DFT results

compound	case	functional	remark	ΔE_a,app (covered − clean), with gas-phase reference states [eV]
N2H4(ads) → NH2NH(ads) + H(ads) on acetylacetonate-covered Ru(0001) (1.9 ligands/nm²)	1.59 nm² cell, acac: acetylacetonate	optB88-vdW//rev-vdW-DF2	the same calculation in rev-vdW-DF2 missed its lab check on clean surfaces' barriers; the barrier may be far too high, as the path may not begin at the reactant's lowest pose; the clean surface's cell may differ in width	-0.01
formation of OH* and H* from H2O* on the Mo(110) slab with Cp preadsorbed at a surface density of 2.3 nm⁻²	1.75 nm² cell	optB88-vdW//rev-vdW-DF2	the same calculation in rev-vdW-DF2 missed its lab check on clean surfaces' barriers; the clean surface's cell may differ in width	0.02
elementary step Rh(CH2CHCH2)3* → Rh(CH2CHCH2)2* + CH2CHCH2* over Rh(111) in the presence of 3.8 preadsorbed NH species per nm²	1.57 nm² cell	RPBE//rev-vdW-DF2	the clean surface was searched harder than the layer; only an estimate, as no saddle converged; it binds differently on the clean surface; the clean surface's value is doubtful	0.36